DFT results

With r²SCAN+rVV10, we obtain for the band of the C-C stretch of CH2 bonded to C and Ru (mixed with the C-C stretch of CH3 bonded to C; one mode per cell) at the reacting site after the step Ru(dmbd)(CO)3 → Ru(dmbd)(CO)2* + CO* (dmbd = 2,3-dimethylbutadiene) on pristine Al(111) (1.1 nm² supercell) (remark: the product may have lower forms) a mean internuclear distance r of the bonds taking part in the stretch of 1.430 Å, a longitudinal Cartesian force constant between the bonded atoms of 28.0 eV/Å² and a portion of the band attributable to the stated motion of 49 %. With r²SCAN, we obtain for an O atom (bonded to 3 Ga; 3.74 Å from the defect) at interstitial H (charge +1; as a hydroxyl; nearest metals Ga at 2.4 Å, Ga at 2.4 Å, Ga at 2.8 Å, Zn at 3.0 Å and Ga at 3.1 Å) in In-Ga-Zn oxide (amorphous, 1:4:1 metal atomic ratio) (remark: not checked against measurements; a learned potential made the glass; without the cell's charged background, about 0.2 eV higher per unit of positive charge; with the core hole its sign may differ) an initial-state O 1s core-level binding energy shift relative to the O average in the defect-free film of 0.64 eV and an initial-state chemical shift of the O 1s XPS binding energy from the same atom's defect-free value of 0.25 eV.